r²SCAN run on ScInSe2 [R-3m], (11-20) surface, 5.8 Å thick film finished: surface formation energy = 0.7 J/m2
r²SCAN run on RbCu2I3 [Pnma], (100) surface, 13.9 Å thick film finished: surface formation energy = 0.1 J/m2